Simulation summary

formula	case	functional	remark	result
single N-for-O substitution in an amorphous oxide with cation composition In:Ga:Zn = 1:1:2	-	HISS	a learned potential made the glass; not checked against measurements, and a related check on crystals missed	SD over sites of the energy of incorporation from ½N<sub>2</sub> into an existing oxygen vacancy (charge 0 before, -1 after, Fermi level at the conduction band edge) 0.55 eV; SD over sites of the energy of incorporation from ½N<sub>2</sub> into an existing oxygen vacancy (charge +2 before, -1 after, Fermi level at the conduction band edge) 0.61 eV
EtCOOH adsorbed on Si0.5Ge0.5(100)-(2×1), with one H on each dimer atom	coverage 0.82 per nm², intact	RPBE-D3//r2SCAN+rVV10	not checked against measurements; one random arrangement of the alloy; at best metastable, as a reacted form is lower in r2SCAN+rVV10	E<sub>ads</sub> (negative for stable adsorption) -0.26 eV